Q: What does PBE0-D3(BJ)//ωB97X-D3(BJ) give for the gas-phase dissociative ionization e⁻ + RuH(PF3)2 → RuH(PF3)⁺ + PF3 + 2 e⁻ (remark: not checked against measurements)?
A: The thermodynamic energy threshold E$_{thr}$ at 0 K is 9.48 eV.